Relaxed structures from a DFT study of these cases:
- N on O's site with added H near the interface of amorphous Al2O3 on amorphous InGaZnO4
- N on O's site near the interface of amorphous Al2O3 on amorphous InGaZnO4

They can include metastable forms and reference structures, such as a clean host or a free molecule. Learned potentials proposed many of the starting structures, and made any amorphous part.

A periodic cell (Al52Ga20In20NO157Zn20, charge +3), relaxed in r2SCAN:
270
Lattice="11 0 0 0 11 0 0 0 25.6374" pbc="T T T"
O 7.611 9.532 0.25
O 0.346 9.954 0.25
Ga 8.275 3.869 0.442
O 5.589 7.185 0.397
In 2.604 3.978 0.547
Zn 7.047 0.328 0.749
Zn 3.684 0.554 0.714
Ga 5.704 5.368 1.086
In 3.557 7.536 1.122
In 9.457 9.151 1.103
O 6.023 3.313 1.198
O 8.917 5.45 1.168
O 1.406 7.757 1.16
In 10.949 6.195 1.266
O 3.862 5.411 1.37
O 3.192 2.237 1.643
O 9.132 2.731 1.632
O 3.377 9.816 1.578
Zn 0.025 2.924 1.693
O 0.475 1.012 1.776
Zn 1.505 9.685 1.886
O 0.951 4.511 2.203
O 5.786 0.355 2.291
O 8.803 10.7 2.438
Ga 5.809 2.173 2.589
O 9.662 7.623 2.584
O 6.382 5.666 2.854
Zn 8.435 5.925 3.047
Ga 10.387 0.359 3.106
O 4.324 7.732 3.095
Ga 2.866 2.068 3.437
Zn 8.852 2.932 3.54
O 0.403 9.78 3.511
In 4.295 9.916 3.483
O 1.036 6.759 3.709
O 7.185 2.092 3.812
O 4.608 2.74 3.894
Zn 4.986 4.76 3.98
Ga 1.343 4.913 3.998
Ga 10.745 8.045 4.035
O 2.921 0.387 4.106
In 7.396 10.973 4.169
O 9.341 4.602 4.285
Zn 2.868 7.163 4.268
O 1.643 3.035 4.359
In 6.027 7.376 4.355
O 6.048 9.442 4.444
O 10.106 1.516 4.501
O 3.199 5.24 4.584
O 7.938 6.947 5.009
Zn 1.633 10.263 5.032
O 2.96 8.873 5.123
Ga 5.667 2.459 5.535
O 6.158 4.258 5.519
O 8.782 10.088 5.486
Zn 0.099 2.993 5.651
O 10.67 8.176 5.838
O 0.823 4.926 5.892
O 6.548 0.932 5.958
In 8.233 5.026 5.977
O 5.064 6.852 6.171
In 2.767 4.069 6.386
In 9.76 0.587 6.499
O 4.087 2.341 6.593
In 8.655 8.289 6.653
O 0.817 10.788 6.71
Zn 0.242 6.524 6.757
In 3.824 8.293 6.948
O 9.674 2.675 7.027
Zn 2.675 0.947 7.125
O 1.443 2.564 7.179
O 4.104 10.403 7.341
Zn 5.585 5.415 7.437
O 9.356 6.325 7.394
O 1.72 7.646 7.608
In 6.261 10.845 7.682
O 7.358 4.474 7.801
Ga 0.762 9.257 7.791
O 6.996 8.851 7.854
O 8.353 0.452 8.112
O 3.936 4.516 8.059
In 8.011 2.588 8.461
O 10.065 9.053 8.55
Ga 4.315 2.721 8.58
O 5.998 1.904 8.655
In 0.178 3.089 8.77
Zn 8.439 5.585 9.022
O 4.134 8.296 9.044
O 3.233 1.182 9.122
Ga 3.772 10.191 9.242
O 1.856 9.769 9.271
O 5.881 6.069 9.367
O 10.839 1.182 9.536
O 9.372 3.894 9.612
Zn 2.22 7.601 9.591
In 6.232 8.118 9.675
O 5.57 10.408 9.906
In 9.269 10.945 9.925
Zn 1.528 0.522 10.035
O 1.58 3.874 10.08
Ga 9.993 7.971 10.113
O 8.329 7.128 10.225
O 4.416 3.391 10.43
Ga 4.638 5.248 10.432
O 0.449 6.945 10.412
Zn 6.049 1.355 10.553
O 8.024 1.572 10.565
O 3.086 6.36 10.819
Ga 2.77 2.952 11.24
O 9.751 9.442 11.242
In 9.046 3.051 11.579
In 1.149 5.317 11.601
O 3.271 9.287 11.594
O 2.084 1.308 11.689
O 5.841 8.346 11.879
Ga 4.172 7.404 12.022
Zn 7.974 6.54 12.082
Zn 4.926 10.289 12.061
O 5.17 1.22 12.217
O 5.204 5.804 12.166
O 10.866 3.468 12.329
O 8.112 4.715 12.422
O 2.652 4.111 12.667
O 10.224 0.411 13.032
Ga 0.962 1.097 13.091
Ga 2.154 9.1 13.05
Ga 9.833 9.433 13.139
O 8.331 8.085 13.226
O 7.831 2.236 13.548
Zn 4.287 4.668 13.474
O 0.436 8.4 13.483
O 0.433 5.638 13.625
O 3.249 7.665 13.598
Ga 5.981 1.858 13.701
Ga 6.611 8.475 13.698
O 5.853 10.126 13.882
Al 0.093 3.947 14.044
Al 7.676 4.067 14.005
O 1.818 10.671 13.951
O 5.851 3.685 14.094
O 0.843 2.336 14.424
Al 0.563 7.025 14.687
In 9.425 1.423 14.8
O 9.458 3.675 14.887
O 7.476 5.559 15.004
O 9.457 9.81 14.988
O 5.736 7.66 15.219
O 5.149 1.273 15.318
O 4.152 5.707 15.341
Al 3.709 7.555 15.383
O 3.528 9.468 15.438
Al 5.034 10.482 15.381
N 8.34 10.687 15.46
O 2.007 6.807 15.678
Al 2.01 10.374 15.701
O 3.08 3.383 15.85
Al 5.852 5.587 15.846
O 10.259 7.138 15.85
Al 1.474 2.467 16.146
O 0.722 4.251 16.064
Al 2.51 5.087 16.105
Al 8.643 6.391 16.117
O 2.302 0.931 16.398
Al 4.609 2.661 16.371
O 8.207 8.067 16.487
Al 9.83 8.92 16.544
O 0.643 9.54 16.473
O 10.624 1.894 16.657
Al 10.058 3.641 16.692
O 5.758 3.986 16.753
Al 6.524 8.174 16.884
O 5.634 9.793 16.902
O 8.603 10.589 16.889
O 8.842 4.903 17.169
O 7.796 2.355 17.286
O 6.595 6.3 17.332
O 4 7.645 17.37
Al 7.287 3.969 17.634
O 2.576 5.213 17.897
O 2.848 10.162 17.944
Al 7.906 0.823 18.032
O 4.356 1.881 17.953
Al 4.303 9.27 17.975
O 1.627 2.564 18.147
Al 2.693 1.003 18.241
Al 1.152 9.528 18.198
O 10.325 3.47 18.547
Al 2.866 6.842 18.478
O 10.247 9.012 18.537
Al 10.882 1.755 18.661
Al 1.25 4.273 18.721
O 1.454 7.863 18.676
O 6.695 8.316 18.674
O 0.882 0.188 18.897
O 0.144 5.662 18.896
O 9.339 0.801 19.045
Al 7.187 6.625 19.042
O 6.472 0.322 19.097
Al 9.471 4.953 19.247
O 8.942 6.711 19.215
O 7.444 4.548 19.32
Al 10.725 7.334 19.255
Al 5.144 1.484 19.471
O 4.632 9.33 19.749
Al 9.572 10.198 19.722
Al 6.449 9.589 19.816
O 3.595 0.755 20.045
O 3.588 6.69 20.107
O 1.905 4.234 20.427
O 6.087 6.303 20.401
O 0.49 1.93 20.505
O 8.083 9.8 20.451
O 6.077 2.593 20.582
Al 0.908 0.218 20.788
Al 6.228 4.554 20.808
O 1.89 9.691 20.775
O 9.789 4.73 20.986
O 0.044 7.456 21.006
Al 3.588 10.141 21.006
Al 2.982 5.429 21.147
Al 4.977 7.492 21.166
O 10.4 10.403 21.213
O 6.21 8.793 21.536
Al 1.29 3.012 21.566
O 4.439 4.494 21.637
Al 0.059 5.804 21.835
Al 1.567 8.162 21.796
Al 6.885 1.906 22.039
O 3.557 8.469 22.026
Al 7.66 9.608 22.136
O 1.835 6.314 22.173
O 7.229 4.82 22.335
O 8.507 2.45 22.428
Al 8.973 4.324 22.515
O 3.977 0.015 22.638
O 6.871 0.184 22.646
O 1.087 0.43 22.575
O 2.705 2.494 22.567
O 0.421 4.019 22.709
Al 4.183 3.357 22.968
O 5.105 6.713 23.018
Al 10.637 10.285 22.991
O 9.779 6.007 23.108
O 9.056 9.177 23.129
O 5.71 2.496 23.197
Al 2.558 0.868 23.314
O 0.74 8.838 23.312
Al 6.546 5.852 23.634
Al 4.15 8.084 23.651
Al 5.398 10.945 23.697
Al 9.286 7.518 23.831
Al 8.963 1.93 24.084
O 7.554 7.236 24.154
O 5.414 9.243 24.225
O 10.129 0.623 24.277
O 9.405 3.702 24.39
Al 0.196 4.027 24.434
O 4.112 3.562 24.715
O 2.851 8.047 24.773
O 2.272 0.552 24.978
O 6.636 4.71 25.041
Al 5.792 2.744 25.06
Al 1.06 8.4 25.061
O 5.273 0.895 25.189
O 7.583 1.996 25.191
Al 6.591 8.322 25.199
O 1.054 5.265 25.278
O 10.267 7.701 25.291
O 0.717 2.639 25.388
Al 0.585 0.786 25.567

A periodic cell (Al52Ga20In20NO157Zn20, charge +5), relaxed in HSE06:
270
Lattice="11 0 0 0 11 0 0 0 25.6374" pbc="T T T"
O 7.602 9.53 0.241
O 0.312 9.956 0.232
Ga 8.277 3.851 0.432
O 5.559 7.203 0.359
In 2.607 3.997 0.562
Zn 7.008 0.318 0.721
Zn 3.651 0.575 0.694
Ga 5.696 5.393 1.067
O 8.926 5.437 1.134
In 3.542 7.553 1.115
O 1.393 7.759 1.146
In 9.439 9.143 1.086
O 6.027 3.322 1.197
In 10.946 6.185 1.226
O 3.859 5.432 1.368
O 9.144 2.734 1.626
O 3.366 9.847 1.595
O 3.18 2.248 1.651
Zn 0.041 2.924 1.67
O 0.478 1.002 1.752
Zn 1.488 9.705 1.848
O 0.952 4.526 2.202
O 5.81 0.375 2.307
O 8.806 10.68 2.437
O 9.681 7.616 2.55
Ga 5.82 2.19 2.586
O 6.369 5.701 2.836
Zn 8.427 5.932 2.995
Ga 10.383 0.358 3.074
O 4.317 7.754 3.084
Ga 2.878 2.068 3.443
Zn 8.863 2.931 3.528
O 0.413 9.79 3.493
In 4.279 9.936 3.484
O 1.054 6.758 3.733
O 7.18 2.121 3.827
O 4.617 2.757 3.896
Zn 4.985 4.776 3.949
Ga 1.376 4.918 3.995
Ga 10.765 8.052 3.987
In 7.375 10.987 4.127
O 2.951 0.415 4.177
O 1.666 3.054 4.349
O 9.316 4.621 4.258
Zn 2.874 7.178 4.257
In 6.011 7.412 4.343
O 6.027 9.468 4.432
O 10.133 1.522 4.471
O 3.223 5.254 4.63
O 7.914 6.985 4.975
Zn 1.624 10.25 5.02
O 2.972 8.88 5.133
Ga 5.695 2.493 5.508
O 6.151 4.299 5.522
O 8.752 10.117 5.452
Zn 0.153 2.99 5.639
O 10.669 8.213 5.789
O 6.55 0.965 5.945
O 0.867 4.927 5.908
In 8.222 5.08 5.913
O 5.099 6.882 6.196
In 9.773 0.583 6.427
In 2.802 4.114 6.427
In 8.66 8.311 6.57
O 4.151 2.434 6.657
Zn 0.27 6.562 6.683
O 0.817 10.794 6.714
In 3.824 8.301 6.938
O 9.749 2.636 7.024
Zn 2.747 0.954 7.093
O 1.528 2.575 7.178
O 9.378 6.359 7.293
O 4.16 10.399 7.339
Zn 5.639 5.387 7.371
O 1.721 7.677 7.592
In 6.3 10.851 7.628
O 7.402 4.5 7.767
O 7.036 8.881 7.8
Ga 0.757 9.274 7.792
O 8.379 0.482 8.06
O 3.99 4.576 8.175
In 8.037 2.596 8.396
Ga 4.351 2.669 8.625
O 10.067 9.062 8.556
O 6.047 1.893 8.699
In 0.219 3.04 8.723
Zn 8.599 5.601 8.91
O 4.175 8.274 9.023
O 3.269 1.123 9.114
Ga 3.829 10.172 9.227
O 1.897 9.741 9.28
O 9.42 3.891 9.524
O 5.905 6.043 9.53
O 10.888 1.194 9.601
Zn 2.141 7.662 9.587
In 6.268 8.15 9.589
In 9.322 10.93 9.82
O 5.627 10.341 9.926
Zn 1.575 0.495 10.035
O 1.55 3.878 10.074
Ga 4.351 5.22 10.14
Ga 9.895 7.938 10.114
O 8.243 7.09 10.151
O 4.323 3.361 10.435
O 0.371 6.935 10.381
Zn 6.163 1.286 10.572
O 8.119 1.549 10.557
O 3.008 6.398 10.779
O 9.732 9.451 11.185
Ga 2.696 2.952 11.264
Zn 6.963 5.89 11.375
In 9.107 3.095 11.457
In 1.096 5.34 11.556
O 3.377 9.245 11.631
O 2.078 1.285 11.714
O 5.101 5.708 12.029
Ga 4.196 7.375 11.987
O 5.95 8.221 11.955
Zn 5.059 10.216 12.084
O 5.284 1.138 12.233
O 10.847 3.494 12.329
O 7.972 4.58 12.306
O 2.579 4.114 12.678
Ga 9.92 9.411 13.029
Ga 2.27 9.083 13.099
O 10.315 0.272 13.239
Ga 1.067 1.01 13.168
Zn 4.263 4.602 13.427
O 0.517 8.435 13.488
O 0.462 5.667 13.571
O 3.313 7.614 13.596
O 7.838 2.166 13.734
Ga 6.745 8.45 13.707
O 8.533 8.441 13.651
Ga 5.986 1.803 13.75
O 5.835 3.641 14.03
Al 0.142 3.994 14.02
Al 7.652 4.039 13.956
O 5.975 10.105 13.971
O 1.943 10.639 14.02
O 0.806 2.319 14.411
Al 0.621 7.021 14.634
In 9.568 1.588 14.712
O 9.492 3.764 14.85
O 7.462 5.531 14.958
O 5.812 7.606 15.249
O 4.156 5.684 15.311
O 5.136 1.239 15.36
Al 3.738 7.512 15.384
O 3.581 9.409 15.444
Al 5.057 10.442 15.404
O 9.445 10.105 15.634
O 2.026 6.792 15.664
O 3.076 3.36 15.844
Al 5.848 5.603 15.813
O 10.297 7.056 15.799
Al 2.078 10.311 15.789
O 0.739 4.253 16.019
Al 8.641 6.354 16.041
N 8.63 10.948 16.015
Al 1.469 2.478 16.145
Al 2.529 5.074 16.1
O 2.24 0.919 16.405
Al 4.605 2.654 16.393
O 0.697 9.416 16.49
O 10.559 1.93 16.618
O 8.283 8.033 16.558
Al 10.069 3.701 16.688
O 5.729 4.006 16.712
Al 10.011 8.626 16.66
Al 6.56 8.119 16.915
O 5.653 9.742 16.92
O 8.066 10.711 17.078
O 8.856 4.94 17.15
O 6.642 6.233 17.349
O 4.005 7.603 17.376
O 7.709 2.485 17.458
Al 7.233 4.133 17.64
O 2.568 5.197 17.891
O 2.847 10.144 17.875
O 4.311 1.89 17.98
Al 4.304 9.231 17.966
O 1.588 2.567 18.121
Al 2.653 1 18.234
Al 7.744 1.072 18.349
Al 1.187 9.503 18.253
O 10.313 3.481 18.535
Al 2.872 6.813 18.494
O 10.251 8.986 18.526
Al 10.878 1.778 18.672
Al 1.255 4.271 18.738
O 1.45 7.829 18.693
O 6.678 8.287 18.694
O 0.868 0.184 18.859
O 0.146 5.648 18.916
O 9.332 0.795 19.006
Al 7.208 6.613 19.099
O 6.371 0.375 19.252
Al 9.468 4.952 19.28
O 8.964 6.72 19.255
Al 10.737 7.302 19.322
O 7.45 4.612 19.353
Al 5.022 1.532 19.544
O 4.595 9.352 19.728
Al 9.551 10.187 19.702
Al 6.401 9.575 19.833
O 3.481 0.758 20.042
O 3.584 6.678 20.121
O 1.923 4.215 20.423
O 6.074 6.314 20.429
O 8.054 9.819 20.42
O 0.487 1.928 20.481
O 6.034 2.635 20.594
O 1.862 9.658 20.717
Al 0.909 0.212 20.763
Al 6.205 4.575 20.846
O 9.789 4.716 21.007
O 0.035 7.444 21.045
Al 3.553 10.125 21.004
Al 2.971 5.424 21.165
Al 4.963 7.476 21.209
O 10.392 10.405 21.176
O 6.187 8.806 21.523
Al 1.288 3.002 21.561
O 4.424 4.508 21.674
Al 1.559 8.152 21.809
Al 0.057 5.785 21.874
O 3.531 8.479 22.027
Al 6.852 1.925 22.05
Al 7.642 9.626 22.121
O 1.829 6.311 22.18
O 8.477 2.46 22.411
O 7.207 4.83 22.356
O 1.09 0.417 22.533
Al 8.947 4.335 22.531
O 3.967 0.021 22.61
O 6.855 0.197 22.629
O 2.698 2.491 22.566
O 0.445 4.025 22.703
Al 4.158 3.364 22.995
O 5.088 6.74 23.019
Al 10.626 10.286 22.964
O 9.761 6.003 23.114
O 9.044 9.179 23.091
O 5.675 2.487 23.206
Al 2.545 0.863 23.296
O 0.732 8.851 23.3
Al 6.525 5.871 23.649
Al 4.134 8.111 23.661
Al 5.383 10.97 23.681
Al 9.272 7.526 23.815
Al 8.951 1.932 24.06
O 7.54 7.255 24.137
O 10.121 0.626 24.231
O 5.405 9.269 24.207
O 9.405 3.695 24.363
Al 0.196 4.008 24.424
O 4.098 3.562 24.734
O 2.836 8.075 24.775
O 2.25 0.539 24.952
O 6.613 4.728 25.044
Al 5.782 2.755 25.068
Al 1.04 8.414 25.052
O 5.267 0.898 25.189
O 7.578 2.017 25.176
Al 6.575 8.338 25.178
O 1.055 5.237 25.275
O 10.257 7.708 25.268
O 0.701 2.622 25.371
Al 0.565 0.783 25.543

A periodic cell (Al52Ga20In20NO157Zn20, charge +4, net moment 1 μB), relaxed in HSE06:
270
Lattice="11 0 0 0 11 0 0 0 25.6374" pbc="T T T"
O 7.609 9.53 0.245
O 0.321 9.954 0.239
Ga 8.286 3.856 0.432
O 5.576 7.206 0.374
In 2.615 3.993 0.554
Zn 6.996 0.314 0.713
Zn 3.66 0.575 0.694
Ga 5.702 5.391 1.072
O 8.929 5.44 1.145
In 3.554 7.554 1.109
O 1.403 7.757 1.143
In 9.445 9.144 1.09
O 6.025 3.32 1.2
In 10.951 6.186 1.229
O 3.862 5.433 1.355
O 9.148 2.74 1.633
O 3.373 9.841 1.59
O 3.176 2.248 1.652
Zn 0.045 2.923 1.671
O 0.475 1.001 1.757
Zn 1.496 9.699 1.854
O 0.954 4.525 2.205
O 5.802 0.374 2.299
O 8.819 10.669 2.456
Ga 5.83 2.185 2.592
O 9.684 7.615 2.555
O 6.369 5.691 2.846
Zn 8.43 5.926 3.01
Ga 10.394 0.355 3.09
O 4.32 7.748 3.085
Ga 2.879 2.066 3.445
Zn 8.87 2.924 3.537
O 0.422 9.784 3.501
In 4.287 9.931 3.48
O 1.057 6.755 3.731
O 7.192 2.103 3.826
O 4.621 2.746 3.9
Zn 4.994 4.765 3.97
Ga 1.377 4.912 3.998
Ga 10.766 8.046 3.995
In 7.387 10.979 4.144
O 2.946 0.403 4.159
O 9.31 4.614 4.272
Zn 2.878 7.17 4.257
O 1.662 3.046 4.353
In 6.009 7.404 4.357
O 6.038 9.459 4.416
O 10.136 1.514 4.489
O 3.223 5.245 4.631
O 7.909 6.974 4.994
Zn 1.632 10.243 5.033
O 2.978 8.871 5.135
Ga 5.676 2.479 5.529
O 6.151 4.279 5.539
O 8.753 10.117 5.484
Zn 0.147 2.989 5.654
O 10.659 8.201 5.794
O 6.525 0.944 5.945
O 0.864 4.928 5.905
In 8.217 5.065 5.935
O 5.088 6.872 6.204
In 2.794 4.114 6.438
In 9.771 0.585 6.464
In 8.659 8.303 6.6
O 4.127 2.42 6.659
Zn 0.263 6.556 6.699
O 0.817 10.783 6.722
O 9.73 2.643 7.036
In 3.813 8.295 6.95
Zn 2.716 0.951 7.119
O 1.507 2.583 7.192
O 9.376 6.344 7.31
O 4.143 10.395 7.345
Zn 5.638 5.401 7.419
O 1.708 7.674 7.602
In 6.289 10.848 7.645
O 7.401 4.497 7.79
O 7.016 8.871 7.807
Ga 0.74 9.271 7.819
O 8.366 0.475 8.085
O 3.978 4.565 8.175
In 8.031 2.594 8.433
Ga 4.335 2.669 8.63
O 10.053 9.046 8.579
O 6.033 1.894 8.695
In 0.202 3.04 8.752
Zn 8.604 5.594 8.941
O 4.159 8.273 9.031
O 3.253 1.121 9.121
Ga 3.811 10.168 9.234
O 1.884 9.735 9.293
O 10.884 1.157 9.541
O 5.888 6.044 9.519
O 9.406 3.878 9.569
Zn 2.12 7.649 9.601
In 6.251 8.15 9.606
O 5.611 10.349 9.922
In 9.308 10.925 9.861
Zn 1.56 0.486 10.058
O 1.541 3.88 10.086
Ga 4.358 5.217 10.176
O 8.233 7.094 10.163
Ga 9.884 7.951 10.18
O 4.317 3.357 10.438
O 0.354 6.925 10.4
Zn 6.143 1.281 10.572
O 8.099 1.554 10.559
O 2.997 6.392 10.784
O 9.743 9.469 11.233
Ga 2.69 2.956 11.276
Zn 6.972 5.954 11.426
In 9.061 3.079 11.528
In 1.065 5.326 11.585
O 3.343 9.254 11.633
O 2.051 1.299 11.718
O 5.916 8.203 11.919
O 5.094 5.704 12.032
Ga 4.169 7.375 11.986
Zn 5.011 10.228 12.098
O 5.262 1.152 12.229
O 10.829 3.507 12.341
O 7.972 4.624 12.333
O 2.585 4.127 12.677
Ga 2.235 9.086 13.106
Ga 9.866 9.443 13.132
O 10.268 0.33 13.182
Ga 1.016 1.03 13.166
Zn 4.257 4.615 13.454
O 8.482 8.32 13.495
O 0.49 8.44 13.507
O 0.446 5.655 13.602
O 3.293 7.615 13.593
Ga 5.997 1.82 13.733
O 7.847 2.199 13.653
Ga 6.721 8.436 13.696
O 5.923 10.079 13.93
O 5.833 3.65 14.05
Al 7.651 4.053 13.974
O 1.909 10.655 14.005
Al 0.114 3.978 14.05
O 0.806 2.326 14.423
Al 0.608 7.027 14.651
In 9.499 1.524 14.783
O 9.47 3.728 14.879
O 7.469 5.529 14.991
O 5.798 7.608 15.244
O 5.15 1.242 15.339
O 4.158 5.686 15.32
Al 3.73 7.519 15.386
O 3.566 9.42 15.424
O 9.507 10.013 15.412
Al 5.055 10.444 15.391
O 2.025 6.788 15.665
N 8.511 10.843 15.731
O 3.077 3.367 15.841
Al 5.851 5.612 15.836
O 10.297 7.089 15.812
Al 2.07 10.329 15.769
O 0.728 4.252 16.034
Al 2.518 5.075 16.104
Al 8.66 6.369 16.056
Al 1.465 2.474 16.152
O 2.267 0.926 16.403
Al 4.609 2.658 16.375
O 8.274 8.031 16.547
O 0.73 9.419 16.491
O 10.598 1.924 16.647
Al 9.977 8.723 16.601
Al 10.053 3.675 16.704
O 5.742 3.998 16.725
Al 6.57 8.15 16.902
O 5.63 9.741 16.906
O 8.144 10.669 16.972
O 8.876 4.957 17.174
O 7.806 2.489 17.37
O 6.628 6.246 17.358
O 3.989 7.61 17.372
Al 7.261 4.11 17.628
O 2.562 5.202 17.893
O 2.863 10.157 17.897
O 4.336 1.893 17.961
Al 4.306 9.231 17.969
O 1.615 2.568 18.134
Al 2.681 1.006 18.234
Al 7.822 0.989 18.157
Al 1.191 9.512 18.232
O 10.347 3.496 18.547
Al 2.863 6.82 18.492
O 10.258 9.004 18.514
Al 10.891 1.776 18.66
Al 1.243 4.274 18.735
O 1.462 7.852 18.72
O 6.68 8.298 18.685
O 0.884 0.185 18.872
O 0.153 5.672 18.927
O 9.346 0.822 19.008
Al 7.207 6.624 19.082
O 6.429 0.377 19.165
O 7.454 4.598 19.343
Al 9.476 4.969 19.267
O 8.959 6.73 19.264
Al 10.731 7.331 19.308
Al 5.086 1.521 19.502
O 4.617 9.349 19.732
Al 9.563 10.214 19.68
Al 6.429 9.601 19.805
O 3.545 0.763 20.037
O 3.598 6.682 20.113
O 1.923 4.229 20.426
O 6.088 6.316 20.426
O 8.073 9.824 20.412
O 0.501 1.933 20.485
O 6.049 2.631 20.59
O 1.881 9.684 20.748
Al 0.909 0.219 20.767
Al 6.221 4.573 20.831
O 9.794 4.725 21
O 0.035 7.462 21.041
Al 3.576 10.141 20.997
Al 2.983 5.432 21.158
Al 4.978 7.496 21.184
O 10.395 10.408 21.174
O 6.204 8.818 21.514
Al 1.296 3.011 21.559
O 4.433 4.51 21.669
Al 1.566 8.164 21.8
Al 0.062 5.798 21.853
Al 6.869 1.928 22.038
O 3.549 8.481 22.02
Al 7.658 9.63 22.105
O 1.835 6.321 22.17
O 8.491 2.463 22.418
O 7.22 4.828 22.351
O 1.081 0.429 22.546
Al 8.962 4.337 22.523
O 3.97 0.023 22.62
O 6.867 0.201 22.624
O 2.703 2.492 22.567
O 0.443 4.026 22.703
Al 4.172 3.359 22.982
O 5.104 6.743 23.019
Al 10.63 10.289 22.96
O 9.774 6.007 23.111
O 9.049 9.182 23.093
O 5.692 2.487 23.202
Al 2.545 0.864 23.297
O 0.738 8.855 23.303
Al 6.537 5.868 23.642
Al 4.146 8.112 23.65
Al 5.395 10.97 23.674
Al 9.283 7.528 23.812
Al 8.957 1.935 24.064
O 7.553 7.249 24.143
O 10.12 0.625 24.244
O 5.415 9.269 24.208
O 9.411 3.7 24.372
Al 0.202 4.011 24.422
O 4.106 3.558 24.725
O 2.848 8.075 24.77
O 2.255 0.542 24.957
O 6.62 4.727 25.045
Al 5.791 2.758 25.063
Al 1.05 8.415 25.05
O 5.275 0.897 25.185
O 7.584 2.02 25.182
Al 6.586 8.336 25.176
O 1.06 5.236 25.278
O 10.263 7.709 25.271
O 0.705 2.624 25.373
Al 0.568 0.782 25.546
